- ZrInH (P6̄m2): r2SCAN meta-GGA product of λ and the phonons' mean square energy in r2SCAN 355 meV², logarithmic mean energy of the phonons that couple in r2SCAN 15.4 meV
- CaH (P4/nmm): r2SCAN meta-GGA product of λ and the phonons' mean square energy in r2SCAN 702 meV², logarithmic mean energy of the phonons that couple in r2SCAN 29.2 meV
- ZrTiAs (I4/mmm): r2SCAN meta-GGA product of λ and the phonons' mean square energy in r2SCAN 151 meV², logarithmic mean energy of the phonons that couple 23.3 meV
- Y₂P (R3̄m): r2SCAN meta-GGA product of λ and the phonons' mean square energy in r2SCAN 106 meV², logarithmic mean energy of the phonons that couple in r2SCAN 13.7 meV